Computed values

C16H12Cl2HgN4O2 (P-1); r2SCAN+rVV10; first-neighbor distance r(N–H) 1.04 angstrom; first-neighbor distance r(C–H) 1.08 angstrom; first-neighbor distance r(C–O) 1.25 angstrom; first-neighbor distance r(C–N) 1.30 angstrom; first-neighbor distance r(Hg–Cl) 2.37 angstrom